Relaxed structures from a DFT study of these cases:
- a 2-atom Fe cluster on monolayer MoTe2
- a single Fe adatom on monolayer MoTe2
- a 3-atom Fe cluster on monolayer MoTe2
- a 4-atom Fe cluster on monolayer MoTe2
- a 5-atom Fe cluster on monolayer MoTe2
- a 6-atom Fe cluster on monolayer MoTe2

They can include metastable forms and reference structures, such as a clean host or a free molecule. Learned potentials proposed many of the starting structures, and made any amorphous part.

A slab (Fe5Mo16Te32, net moment 12 μB), relaxed in PBEsol:
53
Lattice="13.9651 0 0 6.9826 12.0942 0 0 0 21.7983" pbc="T T F"
Te 1.752 1.003 1.943
Te 12.213 1.003 1.943
Te 3.503 4.021 1.933
Te 6.983 4.043 1.917
Te 10.462 4.021 1.933
Te 12.214 7.03 1.882
Te 15.717 7.03 1.882
Te 5.239 7.071 1.948
Te 8.726 7.071 1.948
Te 6.982 10.075 1.946
Te 10.444 10.097 1.902
Te 17.487 10.097 1.902
Te 5.257 1.003 1.98
Te 8.709 1.003 1.98
Te 13.965 4.025 1.953
Te 13.965 10.103 1.995
Mo 1.763 3.017 3.745
Mo 12.202 3.017 3.745
Mo 5.272 3.058 3.744
Mo 8.693 3.058 3.744
Mo 6.983 6.037 3.742
Mo 10.49 6.046 3.724
Mo 17.44 6.046 3.724
Mo 13.965 6.079 3.724
Mo 12.125 9.02 3.691
Mo 15.805 9.019 3.691
Mo 6.983 12.09 3.743
Mo 6.983 0.042 3.805
Mo 8.739 9.095 3.75
Mo 19.191 9.095 3.751
Mo 10.468 12.063 3.752
Mo 17.462 12.063 3.752
Te 13.965 9.903 5.435
Te 1.736 1.003 5.547
Te 12.23 1.003 5.547
Te 13.965 4.045 5.523
Te 3.496 4.052 5.54
Te 10.469 4.052 5.54
Te 5.23 7.056 5.53
Te 8.735 7.056 5.53
Te 12.211 7.05 5.541
Te 15.719 7.05 5.541
Te 5.157 1.063 5.612
Te 8.809 1.063 5.612
Te 6.983 4.053 5.58
Te 6.983 10.08 5.554
Te 10.515 10.079 5.593
Te 17.415 10.079 5.593
Fe 13.965 11.953 6.726
Fe 12.2 11.026 7.708
Fe 15.729 11.023 7.708
Fe 13.963 9.633 7.967
Fe 13.965 11.588 9.112

A slab (Fe5Mo16Te32, net moment 14 μB), relaxed in rev-vdW-DF2:
53
Lattice="14.1524 0 0 7.0762 12.2564 0 0 0 22.0907" pbc="T T F"
Te 12.377 7.135 1.931
Te 15.928 7.135 1.931
Te 10.587 10.234 1.934
Te 17.718 10.234 1.935
Te 1.783 1.015 1.996
Te 5.33 1.005 2.043
Te 8.822 1.005 2.043
Te 12.37 1.015 1.995
Te 3.541 4.08 1.957
Te 7.076 4.085 1.971
Te 10.612 4.08 1.957
Te 14.152 4.08 1.993
Te 5.306 7.163 1.972
Te 8.846 7.163 1.972
Te 7.076 10.212 1.982
Te 14.152 10.244 2.08
Mo 1.792 3.069 3.792
Mo 5.298 3.099 3.786
Mo 8.854 3.099 3.786
Mo 12.36 3.069 3.792
Mo 7.076 6.13 3.774
Mo 10.626 6.121 3.765
Mo 17.679 6.121 3.765
Mo 14.153 6.158 3.772
Mo 12.261 9.146 3.754
Mo 16.043 9.146 3.755
Mo 8.863 9.21 3.784
Mo 19.442 9.21 3.784
Mo 10.615 12.212 3.816
Mo 17.69 12.213 3.816
Mo 7.076 12.251 3.791
Mo 7.076 0.058 3.909
Te 14.152 10.023 5.49
Te 1.753 1.022 5.604
Te 12.399 1.021 5.604
Te 3.533 4.116 5.606
Te 7.076 4.107 5.598
Te 10.619 4.116 5.605
Te 14.152 4.098 5.577
Te 5.305 7.147 5.577
Te 8.847 7.147 5.577
Te 12.368 7.132 5.594
Te 15.937 7.131 5.594
Te 7.076 10.204 5.594
Te 5.207 1.099 5.687
Te 8.945 1.1 5.686
Te 10.63 10.204 5.657
Te 17.675 10.205 5.657
Fe 14.154 12.139 6.857
Fe 12.321 11.178 7.901
Fe 15.975 11.164 7.901
Fe 14.141 9.832 8.026
Fe 14.15 12.018 9.126

A slab (Fe6Mo16Te32, net moment 18 μB), relaxed in r2SCAN+rVV10:
54
Lattice="14.1584 0 0 7.0792 12.2615 0 0 0 22.1" pbc="T T F"
Te 12.418 1.045 1.939
Te 17.693 10.18 1.937
Te 1.778 1.026 1.963
Te 5.318 1.022 2.021
Te 3.548 4.086 1.999
Te 7.082 4.08 2.024
Te 10.594 4.082 2.033
Te 14.146 4.094 2.011
Te 5.31 7.145 1.965
Te 8.853 7.149 1.981
Te 12.378 7.156 2
Te 15.918 7.164 2.013
Te 7.083 10.214 1.974
Te 10.622 10.215 1.976
Te 14.15 10.243 2.035
Te 8.838 1.028 2.098
Mo 17.825 12.182 3.737
Mo 14.16 0.016 3.753
Mo 12.379 3.038 3.803
Mo 1.771 3.051 3.78
Mo 5.314 3.06 3.812
Mo 3.552 6.141 3.783
Mo 10.607 6.144 3.796
Mo 14.141 6.143 3.801
Mo 7.075 6.162 3.771
Mo 8.858 9.192 3.772
Mo 12.369 9.197 3.794
Mo 15.95 9.222 3.805
Mo 19.45 9.187 3.756
Mo 10.591 12.244 3.768
Mo 8.832 3.126 3.86
Mo 14.097 12.247 3.86
Te 9.006 0.93 5.498
Te 7.076 10.219 5.54
Te 1.751 1.009 5.57
Te 12.424 0.998 5.588
Te 3.511 4.105 5.582
Te 14.168 4.081 5.577
Te 5.31 7.178 5.574
Te 8.837 7.17 5.586
Te 12.375 7.161 5.598
Te 15.938 7.15 5.58
Te 10.599 10.218 5.585
Te 14.151 10.152 5.649
Te 17.736 10.2 5.594
Te 5.213 1.065 5.66
Te 6.992 4.147 5.664
Te 10.676 4.124 5.651
Fe 7.173 0.122 7.053
Fe 8.792 2.919 7.054
Fe 6.713 2.252 7.927
Fe 9.131 0.859 8.137
Fe 7.26 0.521 9.442
Fe 8.491 2.647 9.442

A slab (Fe6Mo16Te32, net moment 18 μB), relaxed in r2SCAN+rVV10:
54
Lattice="14.1584 0 0 7.0792 12.2615 0 0 0 22.1" pbc="T T F"
Te 12.395 1.017 1.934
Te 10.617 4.098 1.935
Te 14.166 4.094 1.938
Te 1.812 0.996 2.03
Te 8.82 1.006 2.012
Te 3.558 4.086 1.968
Te 7.056 4.083 1.966
Te 5.305 7.148 1.961
Te 8.837 7.16 1.957
Te 12.387 7.207 2.034
Te 15.937 7.165 1.966
Te 7.081 10.203 1.956
Te 17.685 10.199 1.963
Te 5.308 0.991 2.107
Te 10.643 10.232 2.132
Te 14.132 10.231 2.11
Mo 8.853 3.112 3.746
Mo 12.39 3.067 3.737
Mo 17.74 12.24 3.745
Mo 5.305 3.093 3.809
Mo 15.932 3.109 3.752
Mo 3.54 6.13 3.764
Mo 7.075 6.13 3.758
Mo 10.575 6.115 3.754
Mo 14.199 6.114 3.754
Mo 5.308 9.192 3.757
Mo 8.793 9.163 3.795
Mo 15.955 9.174 3.805
Mo 21.2 12.233 3.751
Mo 3.535 0.022 3.905
Mo 7.101 0.015 3.877
Mo 12.403 9.186 3.91
Te 12.39 1.029 5.546
Te 1.629 1.102 5.548
Te 8.99 1.103 5.525
Te 10.626 4.085 5.547
Te 14.153 4.085 5.548
Te 3.523 4.115 5.581
Te 7.097 4.117 5.572
Te 12.389 6.992 5.554
Te 8.823 7.118 5.579
Te 15.945 7.124 5.581
Te 5.308 7.152 5.551
Te 7.036 10.213 5.577
Te 17.734 10.217 5.57
Te 10.488 10.149 5.734
Te 5.335 1.133 5.76
Te 14.278 10.186 5.755
Fe 3.388 0.135 7.089
Fe 12.421 9.024 7.061
Fe 7.334 0.153 7.182
Fe 11.177 10.539 8.348
Fe 5.315 0.312 8.431
Fe 13.561 10.567 8.415

A slab (Fe6Mo16Te32, net moment 18 μB), relaxed in r2SCAN+rVV10:
54
Lattice="14.1584 0 0 7.0792 12.2615 0 0 0 22.1" pbc="T T F"
Te 1.765 0.983 1.935
Te 3.571 4.11 1.936
Te 5.316 1.018 1.974
Te 8.857 1.02 1.984
Te 12.379 1.043 2.029
Te 7.089 4.093 1.968
Te 10.623 4.09 2.019
Te 12.39 7.149 2.021
Te 15.904 7.149 2.031
Te 5.295 7.158 2.016
Te 8.85 7.152 1.996
Te 7.066 10.228 2.016
Te 10.619 10.207 1.967
Te 14.165 10.214 1.982
Te 17.688 10.222 2.005
Te 14.15 4.092 2.088
Mo 1.9 2.989 3.733
Mo 0.018 0.028 3.805
Mo 10.606 0.002 3.8
Mo 5.311 3.082 3.754
Mo 8.825 3.051 3.775
Mo 3.525 6.101 3.805
Mo 7.08 6.12 3.785
Mo 10.617 6.132 3.81
Mo 8.86 9.201 3.784
Mo 12.39 9.227 3.773
Mo 15.918 9.207 3.8
Mo 19.449 9.206 3.806
Mo 10.604 12.253 3.753
Mo 14.169 12.255 3.773
Mo 12.326 3.045 3.851
Mo 14.144 6.193 3.853
Te 5.307 1.023 5.54
Te 14.309 3.996 5.478
Te 1.809 1.005 5.59
Te 8.831 1.021 5.588
Te 3.573 4.061 5.59
Te 7.059 4.075 5.573
Te 10.53 4.131 5.648
Te 5.315 7.145 5.582
Te 8.819 7.171 5.589
Te 7.088 10.218 5.581
Te 10.619 10.242 5.573
Te 14.15 10.235 5.59
Te 17.683 10.225 5.603
Te 12.384 0.963 5.657
Te 12.305 7.213 5.65
Te 15.978 7.185 5.657
Fe 14.088 5.963 7.044
Fe 12.501 3.213 7.065
Fe 12.064 5.306 8.022
Fe 14.503 3.901 8.115
Fe 12.677 3.552 9.474
Fe 13.909 5.68 9.45

A slab (Fe6Mo16Te32, net moment 18 μB), relaxed in PBEsol:
54
Lattice="13.9651 0 0 6.9826 12.0942 0 0 0 21.7983" pbc="T T F"
Te 12.22 1.002 1.884
Te 3.51 4.029 1.894
Te 6.964 4.029 1.893
Te 10.469 4.034 1.884
Te 13.971 4.035 1.884
Te 5.237 7.055 1.894
Te 8.721 7.07 1.891
Te 15.718 7.072 1.893
Te 6.992 10.065 1.891
Te 17.445 10.064 1.892
Te 1.799 0.977 1.971
Te 8.675 0.977 1.971
Te 12.22 7.116 1.97
Te 5.236 0.969 2.054
Te 10.508 10.098 2.057
Te 13.931 10.097 2.055
Mo 12.22 3.024 3.692
Mo 5.237 3.069 3.742
Mo 8.714 3.063 3.697
Mo 15.725 3.063 3.697
Mo 3.49 6.047 3.698
Mo 6.986 6.047 3.697
Mo 10.432 6.04 3.697
Mo 14.006 6.04 3.698
Mo 8.684 9.045 3.74
Mo 15.752 9.048 3.742
Mo 5.238 9.074 3.697
Mo 17.483 12.062 3.697
Mo 20.921 12.061 3.698
Mo 3.49 0.005 3.859
Mo 6.982 0.001 3.859
Mo 12.223 9.066 3.859
Te 12.219 1.009 5.503
Te 1.599 1.093 5.528
Te 8.87 1.09 5.523
Te 10.474 4.03 5.503
Te 13.964 4.031 5.503
Te 3.477 4.067 5.532
Te 6.998 4.068 5.532
Te 12.219 6.884 5.529
Te 8.705 7.025 5.533
Te 15.734 7.024 5.532
Te 5.238 7.056 5.495
Te 6.944 10.074 5.533
Te 17.496 10.074 5.532
Te 5.24 1.15 5.708
Te 10.352 10.009 5.692
Te 14.09 10.011 5.705
Fe 3.328 0.083 6.96
Fe 7.15 0.094 6.992
Fe 12.212 8.889 6.952
Fe 5.227 0.318 8.282
Fe 11.046 10.405 8.265
Fe 13.366 10.41 8.279

A slab (Fe6Mo16Te32, net moment 18 μB), relaxed in rev-vdW-DF2:
54
Lattice="14.1524 0 0 7.0762 12.2564 0 0 0 22.0907" pbc="T T F"
Te 12.384 1.017 1.933
Te 3.554 4.084 1.939
Te 7.06 4.084 1.938
Te 10.611 4.088 1.933
Te 14.158 4.089 1.934
Te 5.308 7.15 1.941
Te 8.839 7.162 1.937
Te 15.928 7.164 1.939
Te 7.084 10.202 1.937
Te 17.681 10.201 1.938
Te 1.817 0.994 2.012
Te 8.797 0.993 2.01
Te 12.384 7.204 2.012
Te 5.306 0.986 2.091
Te 10.645 10.231 2.093
Te 14.121 10.23 2.091
Mo 12.384 3.065 3.749
Mo 5.308 9.195 3.75
Mo 5.308 3.11 3.789
Mo 8.831 3.101 3.75
Mo 15.936 3.101 3.752
Mo 3.537 6.128 3.751
Mo 7.079 6.127 3.75
Mo 10.574 6.123 3.751
Mo 14.192 6.122 3.752
Mo 8.801 9.167 3.787
Mo 15.962 9.169 3.789
Mo 17.715 12.226 3.75
Mo 21.204 12.225 3.751
Mo 3.538 0.004 3.899
Mo 7.075 0 3.898
Mo 12.386 9.189 3.899
Te 12.382 1.021 5.563
Te 1.636 1.098 5.586
Te 8.974 1.096 5.581
Te 3.526 4.12 5.589
Te 7.09 4.12 5.589
Te 10.613 4.085 5.563
Te 14.153 4.086 5.564
Te 12.383 6.994 5.587
Te 8.822 7.122 5.59
Te 15.946 7.123 5.59
Te 5.308 7.15 5.554
Te 7.04 10.207 5.59
Te 17.727 10.208 5.589
Te 10.499 10.148 5.744
Te 5.311 1.155 5.76
Te 14.27 10.151 5.757
Fe 3.383 0.079 7.06
Fe 7.239 0.092 7.099
Fe 12.376 9.021 7.05
Fe 5.297 0.316 8.4
Fe 11.197 10.547 8.378
Fe 13.539 10.551 8.396

A slab (Fe6Mo16Te32, net moment 16 μB), relaxed in PBEsol:
54
Lattice="13.9651 0 0 6.9826 12.0942 0 0 0 21.7983" pbc="T T F"
Te 1.744 0.962 1.871
Te 5.248 1.001 1.916
Te 8.735 1.005 1.93
Te 7.003 4.033 1.907
Te 3.53 4.055 1.871
Te 5.216 7.063 1.944
Te 8.724 7.058 1.914
Te 6.965 10.093 1.944
Te 10.483 10.061 1.907
Te 13.97 10.074 1.93
Te 12.211 1.039 1.974
Te 10.481 4.018 1.956
Te 13.957 4.036 2.044
Te 15.68 7.046 1.973
Te 12.235 7.056 1.956
Te 17.441 10.087 1.954
Mo 0.022 0.026 3.747
Mo 1.893 2.938 3.677
Mo 5.244 3.042 3.7
Mo 8.711 3.007 3.738
Mo 3.48 6.015 3.747
Mo 6.98 6.041 3.721
Mo 10.464 6.053 3.723
Mo 8.732 9.076 3.721
Mo 12.225 9.094 3.738
Mo 10.461 12.079 3.7
Mo 13.973 12.089 3.731
Mo 10.457 0.015 3.754
Mo 12.152 3.008 3.807
Mo 13.945 6.113 3.807
Mo 15.69 9.078 3.754
Mo 19.189 9.078 3.75
Te 14.14 3.931 5.417
Te 1.789 0.981 5.545
Te 5.232 1.011 5.499
Te 3.537 4.007 5.545
Te 6.96 4.028 5.528
Te 5.242 7.046 5.535
Te 8.7 7.071 5.52
Te 6.992 10.078 5.535
Te 10.465 10.099 5.528
Te 12.22 0.943 5.632
Te 8.71 1.007 5.559
Te 10.357 4.104 5.62
Te 12.098 7.12 5.62
Te 15.767 7.087 5.631
Te 13.957 10.095 5.559
Te 17.444 10.086 5.553
Fe 12.288 3.171 6.839
Fe 13.871 5.914 6.84
Fe 11.763 5.303 7.725
Fe 14.141 3.931 8.066
Fe 12.216 3.589 9.178
Fe 13.469 5.764 9.181

A slab (Fe6Mo16Te32, net moment 16 μB), relaxed in rev-vdW-DF2:
54
Lattice="14.1524 0 0 7.0762 12.2564 0 0 0 22.0907" pbc="T T F"
Te 1.769 0.977 1.918
Te 3.576 4.107 1.918
Te 5.317 1.016 1.963
Te 8.851 1.017 1.974
Te 12.376 1.049 2.018
Te 7.093 4.088 1.952
Te 10.618 4.073 1.999
Te 15.894 7.143 2.018
Te 5.287 7.158 1.99
Te 8.84 7.152 1.96
Te 12.396 7.152 1.999
Te 7.059 10.226 1.99
Te 10.621 10.197 1.952
Te 14.159 10.21 1.974
Te 17.676 10.222 1.997
Te 14.147 4.088 2.076
Mo 1.911 2.982 3.729
Mo 0.023 0.024 3.798
Mo 10.597 0.013 3.805
Mo 8.824 3.047 3.786
Mo 5.315 3.083 3.753
Mo 3.528 6.096 3.797
Mo 7.074 6.122 3.774
Mo 10.605 6.134 3.774
Mo 8.849 9.197 3.774
Mo 12.388 9.218 3.786
Mo 15.902 9.201 3.805
Mo 19.446 9.2 3.802
Mo 10.602 12.24 3.754
Mo 14.161 12.252 3.782
Mo 12.322 3.053 3.851
Mo 14.132 6.187 3.851
Te 14.321 3.99 5.484
Te 1.812 0.995 5.601
Te 5.303 1.024 5.558
Te 8.827 1.021 5.616
Te 3.582 4.061 5.601
Te 7.056 4.083 5.586
Te 5.311 7.141 5.593
Te 8.818 7.165 5.577
Te 7.085 10.214 5.593
Te 10.607 10.232 5.586
Te 14.143 10.23 5.615
Te 17.678 10.221 5.612
Te 12.383 0.966 5.684
Te 10.505 4.154 5.669
Te 12.271 7.21 5.67
Te 15.968 7.177 5.682
Fe 12.455 3.225 6.93
Fe 14.048 5.985 6.94
Fe 11.921 5.368 7.827
Fe 14.309 3.991 8.187
Fe 12.352 3.629 9.287
Fe 13.63 5.851 9.303
